{"formula": "hexagonal Mg₃Ni₂CuIn₃", "sg": "#189", "xc": "r²SCAN", "ρλ figure of merit along the worst transport axis [×10⁻¹⁶ Ω m²]": 17.0}
{"formula": "tetragonal V₄PdPt₅", "sg": "#123", "xc": "r²SCAN", "V/N [Å³ per atom]": 14.4}
{"formula": "tetragonal Rb₃ReH₈", "sg": "#121", "xc": "r2SCAN shifted to the HSE06 gap", "refractive index in the long-wavelength limit": 1.79, "electronic part of the relative permittivity (ε_el)": 3.22, "n(589 nm)": 1.84, "optical anisotropy Δn in the long-wavelength limit": 0.034, "Δn(589 nm)": 0.046, "ν_d": 25}
{"formula": "rhombohedral Li₂Fe₃VO₈", "sg": "#166", "xc": "r2SCAN+U", "m_e* (∥ ab) [m0]": 11, "electron mass parallel to the c-axis [m0]": 5.3}
{"formula": "orthorhombic Nb₆Cr₅Fe", "sg": "#71", "xc": "r²SCAN", "V/N [Å³ per atom]": 14.8}
{"formula": "RbK2PuI6", "sg": "R3", "xc": "HSE06", "calculated bandgap [eV]": 3.00}
{"formula": "orthorhombic Y₃WB₇", "sg": "#63", "xc": "r²SCAN", "formation energy [eV/atom]": -0.64}
{"formula": "tetragonal MnFe₃Co₄", "sg": "#123", "xc": "r²SCAN", "formation energy [eV/atom]": -0.23}